Calculated properties

Ba3Zn5Sc2O11 (space group #216) by r2SCAN => distance to the next valence band 0.00 eV
C10H14B2CdCl4N2O4 (space group #2) by r²SCAN+rVV10 => distance to the next valence band 0.01 eV
C12H11NO2S2 (space group P-1) by r²SCAN+rVV10 => distance to the next valence band 0.15 eV
BaAl2Te4 (space group #125) by r²SCAN+rVV10 => distance to the next valence band 0.00 eV